First-principles data

1. AsGaIn2Sb2 (space group Imm2): PET-OMat-S (machine-learned potential) mean atomic volume 31.9 Å³ per atom
2. O6PbSnTiZr (space group Imm2), +2.4% isotropic strain within the (001) plane: DFT-PBEsol (remark: doubtful) conduction-band effective mass 0.91 m₀
3. B2 AlRh: DFT-PBE mean atomic volume 13.6 Å³ per atom
4. Ge2BiSbS5 (space group Cm): PET-OMat-S (machine-learned potential) (remark: without LO-TO splitting) highest optical phonon frequency at Γ 278 cm-1
5. ordered Ta0.25Nb0.75N (space group Pmm2), +4.5% isotropic strain within the (001) plane: DFT-PBEsol (remark: without LO-TO splitting) highest optical phonon frequency at Γ 570 cm-1
6. Zn2SSe (space group R3m), +1.6% uniaxial strain along [0001]: revPBE theoretical electronic band gap 1.56 eV
7. beta-AlCo: DFT-PBEsol near-Fermi-level density of states (DOS, window half-width ≈ 0.2 eV) 0.417 states/eV per atom, average Fermi velocity 3.268 10⁵ m/s
8. rutile F2Mg: PBE+D3 average ε∞ 2.004; vs lab value: electronic permittivity = 1.91 (rutile)
9. ordered CdSe0.25Te0.75 (space group P-4m2): DFT-PBEsol conduction-band effective mass 0.05 m₀
10. In3N8Sc4Y (space group Pm): MACE-MPA-0 (machine-learned potential) bulk modulus B 172 GPa
11. GeO6PbSi (space group P2): optB88-vdW conduction-band effective mass 0.64 m₀
12. Nb2O9Pb4 (space group P-3m1), at a pressure of 8 GPa: DFT-PBEsol conduction-band effective mass 0.60 m₀
13. Hf2O8VW (space group C2/m), -2% isotropic strain within the (001) plane: MACE-MPA-0 (machine-learned potential) E_strained − E_unstrained 7.279 meV atom⁻¹, average of the two in-plane principal stresses (tension taken as positive) -4.708 GPa
14. B2GaN3 (space group Imm2): DFT-PBEsol vt (polycrystal) 6.773 km s⁻¹, θD^el 1142 K
15. ordered Hf0.5Zr0.5GeO4 (space group I-4), +2% isotropic strain within the (100) plane: MACE-MPA-0 (machine-learned potential) mean atomic volume 11.0 Å³ per atom
16. Li2VSbO6 (space group P4/m): PET-OMat-S (machine-learned potential) bulk modulus B 152 GPa
17. As2BGa (space group R3m): DFT-PBE ρ_calc 5.122 g/cm3, average nearest-neighbor distance ⟨dNN⟩ 2.196 Å, a-axis lattice constant 3.729 Å, c 18.60 Å, mean distance between the As site and its first-shell neighbors 2.260 Å
18. S8Sn3Ti, isolated sheet: DFT-r2SCAN average nearest-neighbor distance ⟨dNN⟩ 2.519 Å, thickness excluding van der Waals radii 2.952 Å, a-axis lattice constant 3.609 Å, b lattice parameter 12.61 Å, avg. NN distance at the Ti site (6 neighbors) 2.470 Å
19. Au3La2Sb (space group Pmm2), +0.5% isotropic strain within the (001) plane: DFT-PBEsol near-Fermi-level density of states (DOS, window half-width ≈ 0.2 eV) 0.540 states/eV per atom
20. zinc blende AlP: DFT-PBEsol (remark: without LO-TO splitting) highest optical phonon frequency at Γ 435 cm-1; vs lab value: zone-centre TO phonon = 54.62 meV (zincblende, 300 K)
21. GaSeTeTl (space group Cm): PET-MAD-S 1.6 (machine-learned potential) (remark: doubtful: it includes the strain energy of another functional's geometry) heat of formation -0.35 eV/atom
22. O3PbZr (space group Amm2): revPBE (remark: doubtful: it includes the strain energy of another functional's geometry) heat of formation -2.31 eV/atom
23. LaO3Y (space group P3m1): PET-OMAD-S+D3(BJ) (machine-learned potential) (remark: without LO-TO splitting) highest optical phonon frequency at Γ 465 cm-1
24. ordered K0.5Li0.5TaO3 (space group C2), -1% isotropic strain within the (010) plane: DFT-PBEsol reciprocal of the direction-averaged inverse hole effective mass 1.570 m₀, E_strained − E_unstrained 1.506 meV atom⁻¹, average of the two in-plane principal stresses (tension taken as positive) -1.521 GPa
25. ZnPbO2 (space group P4mm), on the lattice of ZnSnO2: rev-vdW-DF2 average nearest-neighbor distance ⟨dNN⟩ 2.078 Å, avg. NN distance at the Pb site (4 neighbors) 2.326 Å
26. Sn3Si (space group P3m1): DFT-PBE mean atomic volume 32.1 Å³ per atom
27. ordered Ba0.5Sr0.5ZrO3 (space group Amm2): rigid-ion Morse (force field) (remark: doubtful) lowest q = 0 optical phonon frequency ν_opt (minus sign if imaginary) 75.83 cm-1
28. beta-MoSi2 (space group P6_222): CHGNet 0.3.0 (machine-learned potential) elastic stiffness c44 21.70 GPa, ν (Hill average) 0.422, longitudinal sound velocity vl (polycrystalline) 5.909 km s⁻¹, vt (polycrystal) 2.171 km s⁻¹, θD^el 307.5 K; vs lab value: MoSi2 (I4/mmm): Poisson's ratio = 0.17 (298 K, approximate value), Debye temperature = 684 K
29. Sb6V6Zr (space group P6/mmm): DFT-PBE mean atomic volume 18.2 Å³ per atom
30. MoTe4V (space group P-6m2): DFT-PBE near-Fermi-level density of states (DOS, window half-width ≈ 0.2 eV) 0.193 states/eV per atom, spin polarization around the Fermi energy -33.70 %, largest single-site spin moment (m_max) 1.259 μB
31. Al2O3 (space group R-3): MACE-MPA-0 (machine-learned potential) relative energy vs. the R-3c polymorph 62.59 meV atom⁻¹
32. Au4CeSi2 (space group Cmmm), -1.5% isotropic strain within the (100) plane: DFT-PBE mean atomic volume 18.8 Å³ per atom